crystal  symmetry  case  functional  remark  result
h-BN  -  silicon–boron defect pair (SiB–BN), at the measured lattice, charge 0, spin 1/2, about Cs symmetry, nucleus: N with 3 B at 1.43 to 1.46 Å, 2.54 Å from the atom with the most spin, mean of 2 alike  r2SCAN on HSE06 geometries  the sign means little, as η is near 1  e²Qq/h (¹⁴N) 0.58 MHz
surface step H2* → 2 H* over mixed Al/Rh-terminated RhAl(110) carrying 6.9 Cl per nm²  -  1.01 nm² cell  r2SCAN+rVV10//rev-vdW-DF2  the same calculation in rev-vdW-DF2 missed its lab check on clean surfaces' barriers; any barrier to entering the layer is left out  ETS relative to the gas-phase reactant -0.32 eV
O vacancy near the interface of an amorphous Al2O3 layer on a WSe2 monolayer  -  5.8 Å into the amorphous Al2O3 from interface 1, at a site bonded to 4 Al  HSE06+D3(BJ)  one site in one model; this method missed its lab check  Fermi contact coupling of 27Al at the atom carrying the most spin, charge state +1 325.0 MHz
V_O defect in the interface region of a-HfO2 on a-SiO2, interface model 2  -  2.6 Å into the amorphous HfO2 from interface 1, total charge 0, reaction: the O vacancy + H2 → 2 H on its cations  r2SCAN+rVV10  one path at one site in one model; the products have a lower arrangement; not checked against measurements  relative energy of the final state (zero: separated neutral site and H2 gas molecule) -1.30 eV
C  Fd-3m  Al on C's site next to N on C's site, in its lowest form at each charge  DD-r2SCAN  -  Ω_rel for q = -1 with EF at the valence-band maximum 11.4 Å^3; V_rel (q = -1, EF = CBM) 10.5 Å^3; lower bound over defect orientations of the formation energy change per unit tensile biaxial strain in the (001) plane, charge -1, Fermi level at VBM -655 meV/%; largest (most positive) strain derivative of the formation energy among defect orientations, (001) biaxial tension, charge state -1, Fermi level at the valence band maximum -474 meV/%; rate of change of the formation energy with uniaxial-stress tensile strain along [110], q = -1, Fermi energy at the valence band edge, lowest value over orientations -405 meV/%; strain coefficient of the formation energy (tension positive) for uniaxial loading along [110] with free lateral relaxation, most positive over orientations, charge -1, Fermi level at EV -221 meV/%
organosilicate glass (SiCOH) with one methyl group to each Si (modelled as Si22C22O33H66)  -  reaction Si-CH3 + H2S → Si-SH + CH4 of one molecule with one Si-CH3 bond, at the bond with the lowest transition state found  r2SCAN on r2SCAN+rVV10 geometries  barely checked against measurements; the glass is a bond-switching model; probably about 0.2 eV too low, to judge by coupled cluster on molecules  ΔE‡ relative to the molecule's lowest minimum beside the bond 2.19 eV
reaction MoCp(CO)2(NO)* → Mo(CO)2(NO)* + (Cp)* on Mo(321) precovered with 10.8 NH per nm²  -  1.67 nm² cell  harmonic transition-state theory on r2SCAN+rVV10//rev-vdW-DF2  the same calculation in rev-vdW-DF2 missed its lab check on clean surfaces' barriers; the surface itself rearranges; an adsorbed state may be short-lived; it may split as it lands; the barrier may be far too high, as the path may not begin at the reactant's lowest pose; only an estimate, as no saddle converged; may be too fast, as any rise to the separated fragments isn't counted  log10(k1/s⁻¹), forward step, T = 200 °C -5.1; log10(k1/s⁻¹), forward step, T = 300 °C -2.1; log10(k1/s⁻¹), forward step, T = 400 °C 0.1
(2×2)-O/Ru(0001) (0.25 ML, hcp hollow)  -  Pt atom (bonded to 4 C, and to 3 Ru of the surface) of intact adsorbed Pt(MeCp)Me3, coverage 0.99 per nm²  RPBE ΔSCF on r2SCAN+rVV10 geometries  its lab check passed, but had no case like this; partly dissociated, with a bond stretched by over 18%; its calibration, in a metal, may not carry over; less sure for a transition metal in a compound  Pt 4f7/2 core-level binding energy relative to EF (calibrated against one experimental peak) 72.15 eV
gas-phase electron-impact dissociative ionization of Ru(allyl)(CO)2 to Ru(CO)2 + allyl⁺ + 2 e⁻  -  -  CCSD(T)//ωB97X-D3(BJ)  not checked against measurements  thermodynamic threshold energy at 0 K 11.21 eV
B2 Hf1  P6/mmm  vacancy-mediated potassium diffusion, on Hf's site, paired with a vacancy of Hf, rich limits set by the pure elements or spontaneous vacancies, ignoring other compounds  optB86b-vdW on r2SCAN geometries  the same calculation in r2SCAN missed its lab check; may not be converged with the cell's size; diffusion in real samples may be far faster  Hf-rich activation energy for diffusion via equilibrium vacancies 10.60 eV; B-rich activation energy for diffusion via equilibrium vacancies 7.48 eV
baddeleyite (ZrO2)  -  iridium-on-zirconium substitution (IrZr), charge +1, spin 1, about C1 symmetry, nucleus: Ir with 6 O at 1.85 to 2.05 Å, part of the defect and with the most spin  HSE06  transition-metal guests' couplings missed their lab check; the ground state is unsure; much of the isotropic part may be the PAW potential's error; the PAW potential made test molecules' isotropic parts too large; the orbital term is left out, and may be large; the isotropic part lacks core polarization; in a test radical the isotropic part was over 25% off the all-electron value  principal ¹⁹³Ir hyperfine coupling constant (smallest in magnitude) -52.5 MHz; intermediate-magnitude principal value of the ¹⁹³Ir hyperfine tensor -86.5 MHz; principal value of A(¹⁹³Ir) with the largest magnitude -89.5 MHz
SrO  Fm-3m  (210) surface, 16.2 Å slab, with a stepped cut in a cell of 5.16 × 11.54 Å, for the outermost Sr atom  r2SCAN  may depend on the slab's thickness  Bader charge 1.54 e; shortest Sr-O interatomic distance 2.418 Å